Calculated properties

crystal, symmetry, system, theory, remark, result
GaAlO3, R-3, "(10-11) surface, 8.1 Å film", DFT (PBEsol), -, ionization potential (IP) 7.3 eV
Fe₅Ni, #65, "(0 1 0) face, 7.8 Å thick layer", DFT (PBEsol), -, electron work function 5.0 eV
RuO2, P42/mnm, "N substituting for O, 1 in 16", RPBE, doubtful: it includes the strain energy of another functional's geometry, substitutional energy 2.3 eV
Sb₂Te₃, -, two-dimensional (2D) nanosheet, hybrid DFT (HSE06), -, ionization potential (IP) 5.4 eV